Calculated properties

At the r²SCAN and PBEsol+U level, SmCrS3 (Pnma, #62) shows a maximum polar-mode LO frequency ωLO of 385 cm⁻¹.